Calculated properties

We ran r2SCAN+rVV10 on a neutral missing Se atom (VSe) (next to 2 Sn and 1 Ti) in a sheet of TiSnS3Se (supercell size: 36 atoms, reference: pure elements) (remark: doubtful: it includes the strain energy of another functional's geometry) and found that its E_f is 1.35 eV.

When a neutral missing Mo atom (VMo) (15-fold site) in Mo10Si5P (space group C2) (supercell size: 32 atoms, reference: pure elements) is calculated with BEEF-vdW (remark: doubtful: it includes the strain energy of another functional's geometry), the E_f is 1.59 eV.

When a neutral O vacancy in LaLuCu2O2Se2 (space group P4mm) (32-atom cell, from the pure elements) is calculated with r²SCAN, the E_f is 6.63 eV.

We ran PET-OMat-S (machine-learned potential) on a neutral missing La atom (VLa) (next to 3 Pt and 4 Zn) in La4Pt3Zn (space group Pmm2) (supercell size: 32 atoms, reference: pure elements) and found that its E_f is 2.19 eV.

When a neutral missing Ta atom (VTa) (4-fold site) in Ta4IrC2 (space group Cmcm) (supercell size: 42 atoms, reference: pure elements) is calculated with PET-OMat-S (machine-learned potential), the E_f is 4.39 eV.

We ran optB86b-vdW on a neutral missing Ag atom (VAg) (site 1 of 2) in Ag2CdSnS4 (space group Pm) (supercell size: 32 atoms, reference: pure elements) (remark: doubtful: it includes the strain energy of another functional's geometry) and found that its E_f is 0.78 eV.

We ran HSE on a neutral missing Hg atom (VHg) (site 1 of 2) in Hg2ZnSe3 (space group P3m1) (supercell size: 24 atoms, reference: pure elements) (remark: doubtful: it includes the strain energy of another functional's geometry) and found that its E_f is 2.75 eV.

We ran LDA on a neutral Sb vacancy (site 2 of 5) in In6AsSb5 (space group C2) (36-atom cell, from the pure elements) (remark: doubtful: it includes the strain energy of another functional's geometry) and found that its E_f is 2.61 eV.

We ran SevenNet-0 (machine-learned potential) on a neutral missing O atom (VO) (next to 1 Al and 1 Si) in langasite-type Ca3Al3Si2TaO14 (supercell size: 46 atoms, reference: pure elements) and found that its E_f is 6.17 eV.

When a neutral As-on-P antisite in Nb3As2P (space group Imm2) (36-atom cell, from the pure elements) is calculated with SevenNet-0 (machine-learned potential), the E_f is 0.78 eV.

When a neutral Zn vacancy (site 2 of 2) in MgHgZnS3 (space group P3m1) (48-atom cell, from the pure elements) is calculated with HSE (remark: doubtful: it includes the strain energy of another functional's geometry), the E_f is 4.91 eV.

When a neutral missing Ni atom (VNi) (site 1 of 2) in BiInNi2O6 (space group R3) (supercell size: 40 atoms, reference: pure elements) is calculated with r²SCAN (remark: doubtful: the cells may be in different spin or electronic states, so their differences needn't come from the stated change), the E_f is 2.14 eV.

We ran r²SCAN on a neutral missing Al atom (VAl) (site 1 of 2) in AlSeO4F (space group P-1) (supercell size: 28 atoms, reference: pure elements) and found that its E_f is 15.39 eV.

We ran PET-OMat-S (machine-learned potential) on a neutral missing N atom (VN) (4-fold site) in SrHf2N3 (space group Immm) (supercell size: 30 atoms, reference: pure elements) and found that its E_f is 3.81 eV.

When a neutral Mg-on-Zn antisite in Mg2CoZn3 (space group R-3m) (24-atom cell, from the pure elements) is calculated with GGA-PBEsol, the E_f is 0.74 eV.

We ran SOGGA on a neutral missing Zn atom (VZn) (site 1 of 2) in ordered Cd0.25Zn0.75Te (space group P-4m2) (supercell size: 32 atoms, reference: pure elements) (remark: doubtful: it includes the strain energy of another functional's geometry) and found that its E_f is 2.37 eV.

When a neutral Al antisite on the Ag site (AlAg) (next to 2 Ag, 6 Al and 4 Co) in Co3Ag2Al3 (space group C2) (supercell size: 32 atoms, reference: pure elements) is calculated with r2SCAN+rVV10 (remark: doubtful: it includes the strain energy of another functional's geometry), the E_f is -0.49 eV.

When a neutral missing Ge atom (VGe) (site 2 of 7) in Sn5Si2Ge7 (space group R3m) (supercell size: 42 atoms, reference: pure elements) is calculated with PET-OMat-S (machine-learned potential) (remark: doubtful: a label or description may not fit the structure that was computed), the E_f is 0.02 eV.

We ran SOGGA11 on a neutral missing Ga atom (VGa) in Heusler HfCo2Ga (supercell size: 32 atoms, reference: pure elements) and found that its E_f is 3.03 eV.

When a neutral Sn-on-Se antisite (site 1 of 2) in Sn5GeSe6 (space group C2/m) (36-atom cell, from the pure elements) is calculated with LDA (remark: doubtful: it includes the strain energy of another functional's geometry), the E_f is 1.46 eV.

We ran PET-OMat-S (machine-learned potential) on a neutral missing Mg atom (VMg) in MgIn2HfO6 (space group R3) (supercell size: 40 atoms, reference: pure elements) and found that its E_f is 8.71 eV.

We ran PET-OMat-S (machine-learned potential) on a neutral Y antisite on the In site (YIn) in YScAgIn (space group F-43m) (supercell size: 32 atoms, reference: pure elements) and found that its E_f is 2.38 eV.

When neutral interstitial Nb (Nb_i) in NbMoSe4 (space group R3m) (supercell size: 24 atoms, reference: pure elements) is calculated with r2SCAN+D3(BJ), the E_f is 0.34 eV.

We ran r²SCAN on a neutral Cu antisite on the Pt site (CuPt) in HfPtPdCu (space group I-4m2) (supercell size: 32 atoms, reference: pure elements) and found that its E_f is 1.72 eV.